[DFT (r2SCAN)] SrMg5Ge2 (Immm, #71): CIELAB lightness L* = 80, a* value = -2, CIE b* = 0.00, colour coordinate C* (CIELAB) = 2
[DFT (r2SCAN)] Ti2NiOsSb2 (I-42d, #122): average Bader volume of Ti = 11.0 Å3, average Bader volume of Ni = 16.2 Å3, average Bader volume of Os = 23.9 Å3, average Bader volume of Sb = 24.0 Å3